Computed values

[DFT-r2SCAN] Th2AlH4 (thorium aluminum hydride) (I4/mcm), (101)-oriented surface, H-terminated, with Th beneath: work function = 3.3 eV
[DFT-r2SCAN] Ti4N3 (Cmmm), (010) surface, ending in Ti2N2 over Ti2N: work function = 2.9 eV
[DFT-r2SCAN] LaAu intermetallic (Pnma), (100)-oriented surface, La-terminated, with Au beneath: work function = 2.3 eV
[DFT-r2SCAN] Ba2SrPt (Pnna), (010) surface, ending in Sr over Ba: work function = 2.4 eV